Ca₂PdAl₇ (space group No. 115); r²SCAN; nearest-neighbour Al–Al distance: 2.58 angstrom; minimum palladium–aluminum bond distance d_min: 2.58 angstrom; minimum calcium–aluminum bond distance d_min: 3.23 angstrom
CeY₂N₃ (space group No. 164); r²SCAN; net magnetic moment μ: 0.11 μB/atom